DFT results

Calculations on CdHgZn2Se4 in P3m1 (P3m1 ordered phase, 10% dissimilar pairs) with HSEsol (remark: doubtful: it includes the strain energy of another functional's geometry) yield a total energy with respect to the P3m1 configuration with 20% unlike-atom pairs of 0.335 meV per atom.